Simulation summary

CoB2SnO6 (R-3) by HSE06 hybrid DFT -> calculated largest energy gap near the Fermi level 4.404 eV, calculated HOMO-LUMO gap 4.404 eV, maximum local spin moment 2.732 μ_B
MgHg2Te3 (Cm, monoclinic), Se incorporated on the Te sublattice (Se_Te) (next to 2 Hg and 2 Mg), substituted fraction x = 1/18 by HISS -> calculated largest energy gap near the Fermi level 1.400 eV, calculated HOMO-LUMO gap 1.400 eV
Zn6S3SeTe2 (Cm, monoclinic), neutral S vacancy (V_S) (site 1 of 3), supercell size: 24 atoms by WC -> calculated largest energy gap near the Fermi level 0.969 eV, calculated HOMO-LUMO gap 0.969 eV
Mg2Hg3Zn2SbTe6 (P1, triclinic), middle dopant–dopant configuration by r2SCAN meta-GGA (remark: doubtful: the cells may differ in a second way, such as a distortion that only some of them made, so their differences needn't come from the stated change) -> calculated largest energy gap near the Fermi level 0.643 eV
YScN2 (R3m, rhombohedral) by HSE06 hybrid DFT -> calculated largest energy gap near the Fermi level 0.914 eV, calculated HOMO-LUMO gap 0.914 eV
Rb2NaInI4 (P2/m, monoclinic) by DD-r2SCANH -> calculated largest energy gap near the Fermi level 4.584 eV, calculated HOMO-LUMO gap 4.584 eV
RbCrC2O6 (R-3, rhombohedral) by GW (G0W0@r2SCAN) -> calculated largest energy gap near the Fermi level 5.153 eV, calculated HOMO-LUMO gap 5.153 eV
Y3ScO6 (R-3, rhombohedral), La incorporated on the Y sublattice (La_Y), substituted fraction x = 1/12 by HSE06 hybrid DFT -> calculated largest energy gap near the Fermi level 6.075 eV, calculated HOMO-LUMO gap 6.075 eV